Compound & Case & Theory & Remark & Initial-state O 1s binding energy relative to the average for oxygen in the defect-free film [eV] & Initial-state chemical shift of the O 1s XPS binding energy from the same atom's defect-free value [eV] \\
\hline
a-InGaZnO (In:Ga:Zn = 3:2:1) & O atom (bonded to 2 In, 1 Ga and 1 Zn; 3.33 Å from the defect) at interstitial H (charge -1; as H on metal; nearest metals In at 1.8 Å, Ga at 2.5 Å, Zn at 2.7 Å, In at 3.0 Å and Ga at 3.1 Å) & r2SCAN & not checked against measurements; a learned potential made the glass; usually not the lowest form at this charge; without the cell's charged background, about 0.2 eV higher per unit of positive charge; with the core hole its sign may differ & 0.13 & 0.04 \\